Computed values

r2SCAN predicts that Cl₄KTl (I4₁/a, No. 88) (biaxial ε∥ = +1.5%, (100) plane) has an energy relative to the unstrained cell of 0.573 meV/atom and a mean in-plane stress, positive in tension of 0.289 GPa.
PET-OMat-S (machine-learned potential) predicts that FeBi2F8 (C2/m) (+0.5% biaxial strain in the (001) plane) has an energy relative to the unstrained cell of 0.263 meV/atom and a mean in-plane stress, positive in tension of 0.553 GPa.
PET-OMAD-S (machine-learned potential) predicts that Ag₄Al₃ (I4mm, No. 107) (biaxial ε∥ = -1.2%, (001) plane) has an energy relative to the unstrained cell of 1.502 meV/atom and a mean in-plane stress, positive in tension of -1.254 GPa.
r2SCAN predicts that In₆O₁₂W (R3̄, No. 148) ((112̄0) in-plane biaxial strain of +1.5%, no out-of-plane cell relaxation) (remark: doubtful: two programs disagree under PBEsol) has an energy relative to the unstrained cell of 6.086 meV/atom.
PBEsol gives Pd₆Se (R3̄m, No. 166) (ε = +2% along [11̄00], all other strain components zero) an energy relative to the unstrained cell of 4.004 meV/atom and a uniaxial stress, positive in tension of 4.652 GPa.
GFN1-xTB (tight binding) predicts that In2PAs (Pm) (+2.4% biaxial strain in the (001) plane, other dimensions held) has an energy relative to the unstrained cell of 12.63 meV/atom and a mean in-plane stress, positive in tension of 2.935 GPa.
GAM predicts that Au₂Ca₃Mg₂P₄ (P3̄m1, No. 164) (sheared by +1.2% between the [0001] and [11̄00] axes) has an energy relative to the unstrained cell of 0.264 meV/atom and a shear stress of 0.334 GPa.
WC predicts that O3-NaCoO2 (R-3m) (+1% uniaxial strain along [1-100], other dimensions held) has an energy relative to the unstrained cell of 0.910 meV/atom and a uniaxial stress, positive in tension of 3.083 GPa.
MACE-MPA-0 (machine-learned potential) predicts that ordered Ba₀.₅Ca₀.₅TiO₃ (Pmm2, No. 25) (biaxial ε∥ = -1.2%, (100) plane) has an energy relative to the unstrained cell of 2.136 meV/atom and a mean in-plane stress, positive in tension of -2.361 GPa.
MEAM (force field) gives Co₂Fe₂Mn₃ (R3m, No. 160) (biaxial ε∥ = +1%, (0001) plane) an energy relative to the unstrained cell of 1.969 meV/atom and a mean in-plane stress, positive in tension of 2.620 GPa.
PBEsol gives Pt₅Yb (P6/mmm, No. 191) (ε_[0001] = +0.8%, uniaxial) an energy relative to the unstrained cell of 1.085 meV/atom and a uniaxial stress, positive in tension of 2.675 GPa.
rigid-ion Morse (force field) gives ordered MgGe₀.₅Si₀.₅O₃ (Cc, No. 9) (ε_[001] = +1.2%, uniaxial) (remark: doubtful: this method may have relaxed the cell to another structure than the given one) an energy relative to the unstrained cell of 0.757 meV/atom and a uniaxial stress, positive in tension of 1.765 GPa.
PET-OMAD-S (machine-learned potential) gives Cs₃NbO₄ (Imm2, No. 44) (biaxial ε∥ = +1.5%, (001) plane) an energy relative to the unstrained cell of 1.488 meV/atom and a mean in-plane stress, positive in tension of 0.605 GPa.
SG4 predicts that GeInP (P3m1, No. 156) ((0001) in-plane biaxial strain of +1.5%, no out-of-plane cell relaxation) has an energy relative to the unstrained cell of 4.829 meV/atom and a mean in-plane stress, positive in tension of 2.179 GPa.
PET-OMAD-S (machine-learned potential) gives tetragonal CaO₃Ti (ε_[100] = +2.4%, uniaxial) an energy relative to the unstrained cell of 4.504 meV/atom and a uniaxial stress, positive in tension of 5.400 GPa.
PET-MAD-S 1.6 (machine-learned potential) gives In₃Ru (P4₂/mnm, No. 136) (ε_[100] = -0.5%, uniaxial) an energy relative to the unstrained cell of 0.178 meV/atom and a uniaxial stress, positive in tension of -0.534 GPa.